Computed values

formula & space group & functional & optical absorption per unit volume of a small spherical particle in water between 400 and 700 nm [μm²/μm³] & optical absorption per unit volume of a small spherical particle in water between 700 and 1350 nm [μm²/μm³] \\
\hline
Ca4CuAu3 & Pmm2 & r²SCAN & 35 & 7.0 \\
Ta$_2$VMo$_6$ & C2/m, No. 12 & r²SCAN & 10 & 3.7 \\